Calculated properties

- In$_2$TiF$_6$(010) slab (No. 12), film 11.3 angstroms in thickness: HSE06 E$_{vac}$ − E$_{CBM}$ 4.21 eV
- Rb$_2$CaZn$_2$S$_4$(010) slab (No. 12), film 7.9 angstroms in thickness: r2SCAN E$_{vac}$ − E$_{CBM}$ 2.31 eV
- LiSrP (P-6m2), (11-20) surface, 8.5 Å film: PBEsol E$_{vac}$ − E$_{CBM}$ 2.47 eV
- BiSbSeTe2 (R-3m), sheet, 2 layers: r2SCAN+D3(BJ) E$_{vac}$ − E$_{CBM}$ 4.52 eV